Computed values

We ran r²SCAN+rVV10 on a surface O atom (bonded to 3 Zr, and to Zr of the adsorbate; 0.3 Å below the adsorbate-free surface's top heavy atom) beside intact adsorbed ZrCp(NMe2)3 on clean monoclinic ZrO$_{2}$(-111) surface (θ = 0.75 nm⁻²) and found that its shortest O-Zr bond distance is 2.24 angstrom, its largest bonded O–Zr distance is 2.40 angstrom and its surface–adsorbate O–Zr bond length is 2.13 angstrom.